Computed values

crystal & case & functional & remark & result \\
\hline
an O vacancy with added NH near the interface of amorphous Al2O3 on amorphous InGa3Zn2O8 & 0.3 Å into the amorphous InGa3Zn2O8 from interface 1 & r²SCAN & one site in one model; not checked against measurements & binding energy with respect to a gas-phase NH radical, positive when bound, with charge q = 0 before and after 4.51 eV \\
O vacancy with an extra NH near the interface between amorphous InGaZnO$_{4}$ and its amorphous SiO$_{2}$ overlayer (structural model 2) & depth in a-InGaZnO$_{4}$ = 6.6 Å, relative to interface 1 & HISS & one site in one model; a nearby site is lower; a lower state of another sort isn't counted; a lower structure may be missing; the passivant doesn't stay bonded at the defect; not checked against measurements & binding energy with respect to a gas-phase NH radical, positive when bound, with charge q = +2 before and after 2.49 eV; binding energy relative to an isolated NH radical (positive if bound) with the Fermi level at the valence band maximum of amorphous InGaZnO$_{4}$ 2.49 eV; energy required to remove the bound NH as a free radical with the electron chemical potential at mid-gap of amorphous InGaZnO$_{4}$ 3.81 eV \\
an O vacancy with added NH near the interface of amorphous Al2O3 on amorphous InGaZnO4 & 6.4 Å into the amorphous InGaZnO4 from interface 1 & HISS & one site in one model; the defect moves or rebonds away from this site; a lower structure may be missing; the passivant doesn't stay bonded at the defect; not checked against measurements & binding energy with respect to a gas-phase NH radical, positive when bound, with charge q = +2 before and after 0.71 eV \\